Simulation summary

Task: estimate the r2SCAN shifted to the HSE06 gap result for CdCo2Se4 (Fd-3m).
Answer: α_direct at λ = 589 nm 16 per μm and photovoltaic efficiency limit of a 0.5 μm film from direct optical transitions 13.4 %

Q: What does r2SCAN+U+rVV10 shifted to the HSE06 gap give for Cs2TlVBr6 (Fm-3m, no. 225)?
A: The α_direct at λ = 589 nm is 0.00 per μm and the photovoltaic efficiency limit of a 0.5 μm film from direct optical transitions is 6.2 %.

Q: What does r2SCAN+rVV10 shifted to the HSE06 gap give for Sr4As2Te (Fd-3m, no. 227)?
A: The α_direct at λ = 589 nm is 0.21 per μm and the photovoltaic efficiency limit of a 0.5 μm film from direct optical transitions is 8.6 %.

Task: estimate the r2SCAN shifted to the HSE06 gap result for LiYPtSn (F-43m, no. 216).
Answer: α_direct at λ = 589 nm 38 per μm and photovoltaic efficiency limit of a 0.5 μm film from direct optical transitions 14.9 %

Task: estimate the r2SCAN shifted to the HSE06 gap result for K4BiTa3O12 (Im-3m, no. 229).
Answer: α_direct at λ = 589 nm 0.00 per μm and photovoltaic efficiency limit of a 0.5 μm film from direct optical transitions 2.0 %

Task: estimate the r2SCAN shifted to the HSE06 gap result for Na8TiP4 (Fd-3m, no. 227).
Answer: α_direct at λ = 589 nm 0.00 per μm and photovoltaic efficiency limit of a 0.5 μm film from direct optical transitions 18.4 %

Q: What does r2SCAN+rVV10 shifted to the HSE06 gap give for vacancy-ordered double perovskite cesium hexabromoplatinate?
A: The α_direct at λ = 589 nm is 0.00 per μm and the photovoltaic efficiency limit of a 0.5 μm film from direct optical transitions is 6.4 %.

Q: What does r2SCAN+rVV10 shifted to the HSE06 gap give for ordered Mg0.125Cd0.875Te (F-43m, no. 216)?
A: The α_direct at λ = 589 nm is 3.8 per μm and the photovoltaic efficiency limit of a 0.5 μm film from direct optical transitions is 26.3 %.